First-principles data

| formula | case | theory | remark | quadrupole coupling C_Q of ⁶⁷Zn [MHz] | field-gradient asymmetry η |
|---|---|---|---|---|---|
| non-crystalline Ga-Zn oxide of metal composition Ga:Zn = 1:5 | Zn atom (bonded to 4 O at 1.86 to 2.21 Å), no defects, quench #4 | DFT (r2SCAN) | such values missed their lab check; a learned potential made the glass | 49.0 | 0.64 |